Computed values

SbVC2, 2D form by DFT (PBE) → a-axis length 3.298 Å, average nearest-neighbor distance 2.010 Å, vertical distance between the top and bottom atoms 3.418 Å, shortest V–neighbor distance in the first coordination shell 1.939 Å, largest V–ligand distance in the first coordination shell 1.977 Å
TlSbGe2N4 (I-4) by DFT (PBEsol) → volume per atom 15 Å3/atom
Ga2AlSb3 (P3m1) by PET-MAD-S 1.6 (machine-learned potential) → C44 24.00 GPa
AlB5P6 (P-62m) by rVV10 → volume per atom 18 Å3/atom
ordered Si0.75Ge0.25O2 (Pmmm) by PET-OMat-S (machine-learned potential) → volume per atom 8 Å3/atom
TiTa3O8 (P2/m) by rVV10 → volume per atom 12 Å3/atom
h-BN-type MgO by AM05 → calculated smallest direct gap 3.203 eV [lab value: MgO (Fm-3m): band gap 7.83 eV]
Fe2CoPt (Amm2), uniaxial strain ε = -1.5% along [001] by r2SCAN meta-GGA → magnetization M 2.0 μ_B/atom